cubic AmO (Fm-3m, #225) | DFT (r2SCAN) | crystallographic density Dx: 13.43 g/cm³ | atomization energy per atom: 5.36 eV per atom | density of states at the Fermi level: 0.57 per eV per atom; vs experiment: density = 13.397 g/cm³ (fcc)
chalcopyrite MgSiN2 | DFT (r2SCAN) | crystallographic density Dx: 3.17 g/cm³ | energy relative to competing phases: 33 meV/atom | atomization energy per atom: 5.32 eV per atom; vs experiment: MgSiN2 (Pna21): density = 3.12 g/cm³ (X-ray density, X-ray powder diffraction)